First-principles data

Crystal & System & Theory & Remark & Result \\
\hline
amorphous HfO2 with 6.7 OH per nm² & reaction HfCl4 → HfCl3* + Cl* at a full inhibitor layer of pinacolborane (bound by HBpin + H* → BC6H12O2* + H2; 3.3 per nm²), less one molecule per cell,, 1.19 nm² cell & r²SCAN+rVV10 & one patch of a glass that a learned potential made & shorter reacting Hf-O distance at the transition state 2.17 Å; transition-state Hf-O distance of the reacting pairs, longer of the two 2.30 Å; shorter reacting Cl-Hf distance at the transition state 2.53 Å; transition-state Cl-Hf distance of the reacting pairs, longer of the two 3.35 Å \\
bare Ru(0001) & (tert-butylimido)tris(dimethylamido)tantalum adsorbed on a full inhibitor layer of butanethiol (bound by BuSH → C4H9S* + ½ H2; 5.7 per nm²), less one molecule per cell,, 1.57 nm² cell, gas at 10 Pa & transition-state theory on r²SCAN+rVV10 & not checked against measurements; with estimated vibrations & log₁₀ of the equilibrium fractional surface coverage of the undissociated molecule at 250 °C, reactions excluded -9.3 \\